cinnabar (HgS) by HSE06+D3(BJ) → calculated minimum direct band gap 2.152 eV [experiment: band gap 2.1 eV (cinnabar (alpha), direct)]